double perovskite Sr2CoTeO6, Fe replacing Co (Fe_Co), substituted fraction x = 1/4; r²SCAN; a-axis length 5.652 angstrom; unit-cell parameter b 5.620 angstrom; lattice constant c 9.736 angstrom; mean dopant-site bond length (CN = 6) 2.094 angstrom; atomic volume change ΔΩ/Ω0 0.308 %
MgHg5SeTe5 (P1), P replacing Te (P_Te) (site 2 of 5), substituted fraction x = 1/15; r²SCAN; a-axis length 4.555 angstrom; unit-cell parameter b 9.122 angstrom; lattice constant c 10.16 angstrom; mean dopant-site bond length (CN = 4) 2.476 angstrom; atomic volume change ΔΩ/Ω0 -2.141 %
hexagonal Mn3Ge (P6_3/mmc); r²SCAN; a-axis length 5.442 angstrom; lattice constant c 4.382 angstrom; vs observed: a = 5.347 Å (D0_19, composition Mn3.4Ge)
Co-Sn compound CoSn4 (Ccce); GGA-PBEsol; a-axis length 6.170 angstrom; unit-cell parameter b 11.48 angstrom; lattice constant c 6.107 angstrom; theoretical density 8.195 g cm⁻³; ⟨dNN⟩ 2.654 angstrom; closest atom–atom distance 2.654 angstrom
beta-ZnP2 (P2_1/c), zinc-site boron (site 1 of 2), on 1 of 8 sublattice sites; r²SCAN; a-axis length 8.565 angstrom; unit-cell parameter b 7.182 angstrom; lattice constant c 7.500 angstrom; mean dopant-site bond length (CN = 4) 2.075 angstrom; atomic volume change ΔΩ/Ω0 -4.423 %
Heusler MnCo2Sn, Sb replacing Mn (Sb_Mn), substituted fraction x = 1/8; GGA-PBEsol; a-axis length 5.948 angstrom; mean dopant-site bond length (CN = 8) 2.567 angstrom; atomic volume change ΔΩ/Ω0 2.453 %
Zn3V2O8 (zinc vanadium oxide) (Cmce), C replacing Zn (C_Zn) (site 2 of 2), substituted fraction x = 1/6; GGA-PBEsol; a-axis length 5.936 angstrom; unit-cell parameter b 11.79 angstrom; lattice constant c 8.310 angstrom; mean dopant-site bond length (CN = 6) 2.193 angstrom; atomic volume change ΔΩ/Ω0 1.305 %
Cu2B2S3Se (C2); r²SCAN; a-axis length 10.44 angstrom; unit-cell parameter b 5.014 angstrom; lattice constant c 5.117 angstrom
Cs3RbCd2Pb2 (Pm), Al substituting for Pb (8-fold site), 1 in 8; r²SCAN; a-axis length 7.264 angstrom; unit-cell parameter b 7.026 angstrom; lattice constant c 7.622 angstrom; mean dopant-site bond length (CN = 2) 2.679 angstrom; atomic volume change ΔΩ/Ω0 -0.489 %
La2Y2Lu2O9 (lanthanum yttrium lutetium oxide) (P-3m1), Sc replacing Y (Sc_Y), substituted fraction x = 1/6; HSE06; a-axis length 3.714 angstrom; lattice constant c 17.77 angstrom; mean dopant-site bond length (CN = 7) 2.413 angstrom; atomic volume change ΔΩ/Ω0 -0.254 %
D022 TaAl3, La replacing Ta (La_Ta), substituted fraction x = 1/9; r²SCAN; a-axis length 3.877 angstrom; lattice constant c 8.636 angstrom; mean dopant-site bond length (CN = 12) 2.940 angstrom; atomic volume change ΔΩ/Ω0 3.773 %
Al2B5N7 (C2); HSE06; a-axis length 8.594 angstrom; unit-cell parameter b 3.826 angstrom; lattice constant c 6.014 angstrom; angle between the a and c axes of the conventional cell 97.45 degrees
CuGaSiSe4 (I-4), Cd replacing Ga (Cd_Ga), substituted fraction x = 1/5; r²SCAN; a-axis length 5.666 angstrom; lattice constant c 10.31 angstrom; mean dopant-site bond length (CN = 4) 2.623 angstrom; atomic volume change ΔΩ/Ω0 1.644 %
Cu3FeSe4 (copper iron selenide) (P-43m), Ga replacing Fe (Ga_Fe), substituted fraction x = 1/4; GGA-PBEsol; a-axis length 5.430 angstrom; mean dopant-site bond length (CN = 4) 2.521 angstrom; atomic volume change ΔΩ/Ω0 -0.487 %
La5InTe4 (lanthanum indium telluride) (I4/m); r²SCAN; a-axis length 10.33 angstrom; lattice constant c 6.510 angstrom
CuAl2Se4 (copper aluminum selenide) (P-42m); r²SCAN; a-axis length 5.295 angstrom; lattice constant c 5.839 angstrom
Ta2Co3Al3 (P-4m2), Fe substituting for Co (next to 6 Al, 2 Co and 4 Ta), 1 in 12; GGA-PBEsol (remark: doubtful); a-axis length 3.736 angstrom; lattice constant c 7.739 angstrom; mean dopant-site bond length (CN = 12) 2.688 angstrom; atomic volume change ΔΩ/Ω0 0.375 %
AuAsTe (Pnma); GGA-PBEsol; a-axis length 12.79 angstrom; unit-cell parameter b 4.475 angstrom; lattice constant c 5.748 angstrom; theoretical density 8.067 g cm⁻³; ⟨dNN⟩ 2.528 angstrom; closest atom–atom distance 2.478 angstrom
ordered In0.6Al0.4Sb (I-4m2); r²SCAN; a-axis length 4.527 angstrom; lattice constant c 32.01 angstrom
hexagonal K3Bi (P6_3/mmc); HSE06; a-axis length 6.189 angstrom; lattice constant c 10.99 angstrom; theoretical density 2.971 g cm⁻³; ⟨dNN⟩ 3.609 angstrom; closest atom–atom distance 3.573 angstrom; vs observed: a = 6.178, c = 10.933 Å (Na3As type), density = 2.98 g/cm³ (hexagonal, calculated (X-ray) density)
Hf4BN3 (Pm-3m); r²SCAN; a-axis length 4.591 angstrom
CsRbTl2I4 (P2/m); HSE06; a-axis length 9.032 angstrom; unit-cell parameter b 5.210 angstrom; lattice constant c 9.040 angstrom
ordered AlAs0.4Sb0.6 (Cm); HSE06; a-axis length 13.98 angstrom; unit-cell parameter b 4.225 angstrom; lattice constant c 10.35 angstrom; theoretical density 4.055 g cm⁻³; ⟨dNN⟩ 2.547 angstrom; angle between the a and c axes of the conventional cell 119.5 degrees
Cd2Zn2Se3Te (Cm); r²SCAN; a-axis length 28.61 angstrom; unit-cell parameter b 4.242 angstrom; lattice constant c 7.378 angstrom